## MgCrO4 (magnesium chromate) [No. 63], (110) surface plane, O-terminated, with Cr and 2 O beneath, from the bulk band edges
DFT-r2SCAN results
electron affinity (EA): 7.27 eV

## Heusler ScNi2Sn [Fm-3m], (110) surface, ending in ScNi2Sn over ScNi2Sn
DFT-r2SCAN results
azimuthally averaged tensile surface stress: 2.4 N/m

## GdSi (gadolinium monosilicide) [No. 62], (100) surface plane, Gd-terminated, with Si beneath
DFT-r2SCAN results
surface energy: 1.67 J/m²

## Sn0.952W0.048S2 [No. 164], random substitutional alloy
r²SCAN+rVV10 results
average first-neighbour Sn–S interatomic distance: 2.57 Å
average first-neighbour W–S interatomic distance: 2.45 Å